Q: What does hybrid DFT (HSE06) give for CsSbSe₃ [P2₁, #4]?
A: The computed direct band gap is 2.00 eV and the computed Eg (with SOC) is 1.85 eV.